Simulation summary

With r2SCAN, we obtain for rhombohedral cadmium mercury zinc sulfide (CdHg3ZnS5) [R3m] (at 0.5 GPa) a unit-cell parameter a of 4.081 Å, a lattice parameter c of 50.65 Å, a ρ_calc of 6.409 g/cm³, a mean distance to the closest neighbouring atom of 2.477 Å, a shortest bond length from Cd to its first coordination sphere of 2.520 Å and a maximum distance from Cd to its first-shell neighbors of 2.523 Å.

Calculations on tetragonal zirconium tantalum silicide (ZrTaSi) [P4/nmm] with r2SCAN yield a unit-cell parameter a of 3.827 Å, a lattice parameter c of 7.436 Å, a ρ_calc of 9.156 g/cm³, a mean distance to the closest neighbouring atom of 2.744 Å and a shortest interatomic distance involving Ta of 2.706 Å.

With HSE06, we obtain for hexagonal barium tin oxide (BaSn3O4) [P-62c] a unit-cell parameter a of 7.711 Å, a lattice parameter c of 6.072 Å, a ρ_calc of 5.921 g/cm³ and a mean distance to the closest neighbouring atom of 2.171 Å.

Calculations on orthorhombic PtPd2 intermetallic [Cmcm] with r2SCAN yield a unit-cell parameter a of 3.947 Å, a b lattice parameter of 11.73 Å, a lattice parameter c of 3.887 Å, a ρ_calc of 15.05 g/cm³, a mean distance to the closest neighbouring atom of 2.750 Å and a shortest bond length from Pt to its first coordination sphere of 2.741 Å.

With r2SCAN, we obtain for tetragonal Be2SSe [I-42d] (at 4 GPa) a unit-cell parameter a of 4.945 Å, a lattice parameter c of 9.884 Å, a ρ_calc of 3.546 g/cm³, a mean distance to the closest neighbouring atom of 2.116 Å, a shortest bond length from Be to its first coordination sphere of 2.090 Å and a maximum distance from Be to its first-shell neighbors of 2.194 Å.

With r2SCAN, we obtain for Fe2CoB2 [P2/m] a unit-cell parameter a of 2.905 Å, a b lattice parameter of 2.909 Å, a lattice parameter c of 5.451 Å, a ρ_calc of 7.187 g/cm³, a mean distance to the closest neighbouring atom of 1.993 Å and an average distance from Co to its 2 nearest neighbors of 2.129 Å.

Calculations on MgZr2N [R-3m] with r2SCAN yield a unit-cell parameter a of 3.290 Å, a lattice parameter c of 23.09 Å, a ρ_calc of 5.080 g/cm³ and a mean distance to the closest neighbouring atom of 2.505 Å.

With r2SCAN, we obtain for chalcopyrite CuInS2 [I-42d] a unit-cell parameter a of 5.521 Å, a lattice parameter c of 11.13 Å, a ρ_calc of 4.746 g/cm³, a mean distance to the closest neighbouring atom of 2.356 Å, a shortest bond length from In to its first coordination sphere of 2.491 Å and a maximum distance from In to its first-shell neighbors of 2.491 Å. When it is measured, a = 5.52 Å (chalcopyrite, 300 K) and the density is 4.74 g/cm³ (roquesite, X-ray density).

Calculations on tetragonal CrVMoTaC2 [P4mm] (+2% uniaxial strain along [110]) with r2SCAN yield a unit-cell parameter a of 3.129 Å, a lattice parameter c of 7.104 Å, a ρ_calc of 9.643 g/cm³, a mean distance to the closest neighbouring atom of 2.015 Å, a shortest bond length from Ta to its first coordination sphere of 2.143 Å and a maximum distance from Ta to its first-shell neighbors of 2.237 Å.

Calculations on orthorhombic strontium magnesium selenide (Sr2MgSe3) [Immm] with r2SCAN yield a unit-cell parameter a of 4.217 Å, a b lattice parameter of 6.139 Å, a lattice parameter c of 12.74 Å, a ρ_calc of 4.396 g/cm³, a mean distance to the closest neighbouring atom of 2.919 Å and an average distance from Sr to its 6 nearest neighbors of 3.079 Å.

Calculations on Sc2O2Se [P-3m1] (-2% uniaxial strain along [0001]) with r2SCAN yield a unit-cell parameter a of 3.610 Å, a lattice parameter c of 6.334 Å, a ρ_calc of 4.667 g/cm³, a mean distance to the closest neighbouring atom of 2.241 Å, a shortest bond length from O to its first coordination sphere of 2.102 Å and a maximum distance from O to its first-shell neighbors of 2.142 Å.

Calculations on trigonal Mo4S3SeTe4 [P3m1] (+0.8% biaxial strain in the (0001) plane) with r2SCAN+rVV10 yield a unit-cell parameter a of 3.388 Å, a lattice parameter c of 26.71 Å, a ρ_calc of 6.685 g/cm³, a mean distance to the closest neighbouring atom of 2.585 Å, a shortest bond length from S to its first coordination sphere of 2.452 Å and a maximum distance from S to its first-shell neighbors of 2.460 Å.